Simulation summary

Ac3SbSe3 (#161) by r²SCAN+rVV10 → net magnetic moment 0.0 μB per atom
Ga4V (#229) by DFT (r2SCAN) → largest atomic moment 0.61 μB, magnetisation 0.10 T, size of the spin polarisation at Fermi level 31 %, lead of parallel spins over the best other order 2 meV per magnetic atom
Ta2N3F (#12) by DFT (r2SCAN) → formation energy -1.7 eV per atom
Rh2AcSi2 (001) surface (#139) by DFT (r2SCAN) → work function 2.1 eV
ZrNi2GeSi (P4/nmm) by a learned potential, on a structure that the potential relaxed and DFT didn't → volume by a learned potential, on a structure that it relaxed and DFT didn't 14.00 Å³ per atom, formation energy by a learned potential, on a structure that it relaxed and DFT didn't -0.712 eV per atom, energy above rivals by a learned potential, on a structure that it relaxed and DFT didn't 30 meV per atom
indium in the (001) face of silicon with the hydrogen chemical potential set to Δμ = −0.4 eV by VASP (PBE) → surface energy 0.667 J/m², clearing potential -0.947 eV, mean surface stress 0.485 N/m, distance to a phase boundary 0.28 eV, segregation energy -0.852 eV
NaTaO2 (P63/mmc) by DFT (r2SCAN) → net magnetic moment 0.0 μB per atom
Cd3Hg2 (#164), face: (0 0 1) by r²SCAN+rVV10, with faces that a learned potential relaxed and DFT didn't → formation energy of a 5 nm particle, from slabs that a learned potential relaxed and DFT didn't 0.137 eV per atom
lithium tellurate (#14) by DFT (r2SCAN) → net magnetic moment 0.0 μB per atom
InCdAgS3 (#9) by DFT (r2SCAN) → formation energy -0.6 eV per atom
ScPd2Sb (Fm-3m), (110) surface by DFT (r2SCAN) → work function 4.1 eV
Zr2BiF11 (#32) by BEEF-vdW → calculated least direct gap 5.65 eV